{"formula": "Al2S2Se", "sg": "C2/m", "xc": "PET-MAD-S 1.6+D3(BJ) (machine-learned potential)", "heat of formation [eV/atom]": -1.18}
{"formula": "GaAlNP", "sg": "Pmn2_1", "xc": "PET-OMat-S (machine-learned potential)", "heat of formation [eV/atom]": -0.46}